Simulation summary

Q: What does DFT-r2SCAN give for hexagonal CS2W2 [P6_3/mmc, no. 194]?
A: The calculated E_g is 0.0 eV.

Q: What does DFT-r2SCAN give for monoclinic O4PSb [C2/c, no. 15]?
A: The E_f is -1.9 eV atom⁻¹.

Q: What does r2SCAN+D4 give for BN [P3112]?
A: The E_f is -1.4 eV atom⁻¹.
As measured, BN (hexagonal (graphite-like), P63/mmc) has a formation enthalpy of -254 kJ/mol.

Task: estimate the r2SCAN+rVV10 result for a (100)-oriented cubic NSr3Te surface [Pm-3m, no. 221].
Answer: surface energy per unit area 0.3 J m⁻²

Task: estimate the r2SCAN+U ΔSCF, scaled to measurement result for monoclinic KS4SiY [P2_1, no. 4].
Answer: predicted lowest 4f → 5d excitation energy of Eu²⁺ 3.07 eV

Task: estimate the DFT code (PBEsol) result for Si: the Si(001) surface with 2 Cl and 2 H added, structure f8907c.
Answer: total energy change from the initial state -1.60 eV

Q: What does DFT-PBE give for the Si(O)–O–Si dimer capped with H2N on the left and H on the right (+0.5% strain)?
A: The E_strain + E_steric is 0.51 eV per dimer.

Task: estimate the VASP (PBEsol with hybrid band edges) result for GaN–AlN alloy (25% AlN) doped with Mg to 10^16 cm⁻³, grown at 1050 °C, anion share 1 and a hydrogen partial pressure of 10^0 bar, with a post-growth anneal at 950 °C (remark: hydrogen from H2 or its compound with the anion, whichever gives it the lower chemical potential).
Answer: acceptor binding energy 0.702 eV

Task: estimate the DFT-HSE06 result for orthorhombic CaLiSb [Pnma, no. 62].
Answer: calculated E_g 1.2 eV

Q: What does r2SCAN+rVV10 give for trigonal BaI6Th [P-31c, no. 163]?
A: The E_f is -1.6 eV atom⁻¹.

Task: estimate the DFT-PBEsol result for In4P3As/Ga3InAs4 (ε = +0.5%, cation-first stacking, Se–Zn pairs).
Answer: absolute value of the barrier strain 2.27 %

Task: estimate the VASP (PBEsol with hybrid band edges) result for niobium-doped MoSe2 with a dopant concentration of 10^20 cm⁻³, grown at 1100 °C with anion share 0.7 and a hydrogen partial pressure of 10^−2.5 bar.
Answer: log₁₀ of the free-hole density n_h in cm⁻³ 19.07, log₁₀(compensating charge density/cm⁻³) 16.13 and chemical potential excess over saturation -0.573 eV

Q: What does DFT-r2SCAN give for a (110)-oriented cubic Cu2ZnZr surface [Fm-3m, no. 225]?
A: The workfunction is 4.0 eV.

Q: What does r2SCAN+rVV10 give for a (001)-oriented tetragonal FI2Lu2N surface [P-4m2, no. 115]?
A: The VBM depth below vacuum is 5.7 eV.

Task: estimate the DFT-r2SCAN result for AcScO3 [R-3c].
Answer: volumetric mass density 7.67 g/cc, energy above the convex hull of competing phases 7 meV/atom and cohesive energy of the solid 7.03 eV atom⁻¹

Q: What does r2SCAN+rVV10 give for tetragonal CsGaP2Pt5 [P4/mmm, no. 123]?
A: The volumetric mass density is 12.07 g/cc, the energy above the convex hull of competing phases is -79 meV/atom, the cohesive energy of the solid is 5.25 eV atom⁻¹ and the DOS(E_F) is 0.15 per eV per atom.

Q: What does DFT-r2SCAN give for tetragonal F4KTb [I4_1/amd, no. 141]?
A: The atomic volume is 15 Å^3/atom.

Q: What does DFT-r2SCAN give for cubic OSeZr [P2_13, no. 198]?
A: The atomic volume is 17 Å^3/atom.

Q: What does HSE06+D3 give for orthorhombic BiIO4Pb3 [Cmcm, no. 63]?
A: The calculated E_g is 2.4 eV.

Q: What does DFT-r2SCAN give for orthorhombic N5Ni2Th3 [Immm, no. 71]?
A: The magnetic moment is 0.0 μ_B/atom.

Q: What does DFT-r2SCAN give for a (001)-oriented tetragonal Al4CaPtSi2 surface [P4/mmm, no. 123]?
A: The surface energy per unit area is 0.7 J m⁻².

Task: estimate the r2SCAN, with faces that a learned potential relaxed and DFT didn't result for rhombohedral CCaF4Lu2 [R-3m, no. 166].
Answer: formation energy of a 5 nm nanoparticle from MLIP-relaxed slabs (no DFT relaxation) -3.152 eV atom⁻¹

Task: estimate the DFT-r2SCAN result for L21 AlMnNi2.
Answer: site magnetic moment (max.) 3.63 Bohr magnetons, magnetisation μ_0M 1.16 T, absolute value of the spin polarization at E_F 56 % and min(E_non-FM) − E_FM 48 meV per magnetic atom

Task: estimate the DFT-r2SCAN result for zircon-type ScPO4 [I41/amd].
Answer: self-trapping energy of the electron polaron 0.70 eV and electron polaron level depth (E_CBM − ε_pol) 1.55 eV

Q: What does our DFT code (LDA, rigid bands) give for H|Ge3|F at −1.5% strain with 8×10¹² holes per cm²?
A: The Stark-induced change in the band gap is -39 meV.

Q: What does Quantum ESPRESSO (PBE, equivalent core) give for F–Si–CH2–Si–Cl dimers?
A: The Si 2p CLS (right atom) is 0.99 eV.

Q: What does an optimally tuned hybrid (PBE-based) give for chalcopyrite CuGaS2 [I-42d, no. 122]?
A: The tuned percentage of short-range HF exchange is 24.9 % and the spatial spread of the Wannier orbital on which the hybrid functional is tuned is 3.65 Å².

Task: estimate the DFT-HSE06 result for defect complex of a threefold-coordinated vacancy and an adjacent titanium impurity in HfO2 at Δμ(O) = −3.7 eV.
Answer: E_relax for the first trapped electron 1.05 eV, E_opt of the first trapped electron 3.53 eV and binding energy E_bind 0.527 eV

Q: What does r2SCAN+rVV10 give for a (101)-oriented tetragonal AuPbSe3 surface [I4/mcm, no. 140] (remark: perhaps lowered by a distortion)?
A: The surface energy per unit area is 0.5 J m⁻².

Task: estimate the DFT-PBE result for a (001)-oriented tetragonal Al6CaCsSi2 surface [P4/mmm, no. 123].
Answer: workfunction 1.4 eV

Task: estimate the DFT-r2SCAN result for MgZrAs2 [I41/amd].
Answer: E_f -1.0 eV atom⁻¹

Task: estimate the PET-MAD result for a (111)-oriented C15 Rh2Sr surface.
Answer: MLIP transition-state energy for N2 dissociation on MLIP-relaxed structures 1.09 eV, E_ads(N2, molecular) (MLIP energies and geometries) -1.22 eV and dissociative adsorption energy of N2 with fragments on neighboring sites, relaxed and evaluated with a machine-learned potential -0.39 eV